{"compound": "cubic RuAl", "space_group": "Pm-3m", "system": "[1-11]-oriented step edge on the (110) face, non-reconstructed (3 2 -1) vicinal slab, 1 ML step height, 6.1 Å terrace width", "method": "RPBE on rescaled PBEsol geometries", "remark": "such dipoles came out smaller than the few measured ones", "step dipole moment per repeat unit (positive when it reduces the work function) [D]": 0.092}